Calculated properties

Task: estimate the vdW-DF-C09 result for AlCa6Ga2Ir6 (space group Immm) (remark: doubtful: it includes the strain energy of another functional's geometry).
Answer: ΔE_mix vs. Immm Ca2Ir2Ga and Immm Ca2Ir2Al -0.406 meV per atom